Calculated properties

Compound & Case & Method & Remark & Smallest bond length between C of the adsorbate and Ir of the surface [Å] & C-H bond length of the adsorbed species [Å] & C-O bond length of the adsorbed species [Å] & O-H bond length of the adsorbed species [Å] \\
\hline
CHOH adsorbed on Ir(111) precovered with 3.1 acac per nm² & 1.61 nm² cell, acac: acetylacetonate & rev-vdW-DF2 & the layer rearranges into a lower form than its reference; the layer has a lower arrangement that the search missed; the search may have missed a lower arrangement of the layer & 2.01 & 1.09 & 1.37 & 1.00 \\